First-principles data

Crystal & Case & Theory & Remark & Most stable charge state for E$_{F}$ at the valence band maximum of orthorhombic Hf$_{0.5}$Zr$_{0.5}$O$_{2}$ [e] & Thermodynamically stable charge state at E$_{F}$ = E$_{CBM}$ of orthorhombic Hf$_{0.5}$Zr$_{0.5}$O$_{2}$ [e] \\
\hline
an O vacancy with 2 Al in place of Zr and Hf beside it near the interface of orthorhombic Hf0.5Zr0.5O2(100) on amorphous SiO2 & 0.7 Å into the orthorhombic Hf0.5Zr0.5O2 from interface 1 & HSE06 hybrid DFT & one site in one model; shallow levels aren't counted; includes a wider rearrangement of the stack & 0.00 & -2 \\